Cs2MgNiO4 (I-4) by r2SCAN+U => magnetic moment per atom 0.5 μB per atom
RbNiF4 (P-1) by GGA-PBE => magnetic moment per atom 0.0 μB per atom
Tm2Ti2O5Te2 (I4/mmm) by r2SCAN+rVV10 (remark: 4f moments left out) => magnetic moment per atom 0.0 μB per atom
AlHF2 (Ima2) by GGA-PBE => magnetic moment per atom 0.0 μB per atom
CsRbO (R-3m) by vdW-DF3-opt2 => magnetic moment per atom 0.0 μB per atom
Ni2PtGe (I4/mcm) by r²SCAN => magnetic moment per atom 0.0 μB per atom
CsLuZnTe3 (Cmcm) by r²SCAN => magnetic moment per atom 0.0 μB per atom
ScCoB2 (Pnma) by r²SCAN => magnetic moment per atom 0.0 μB per atom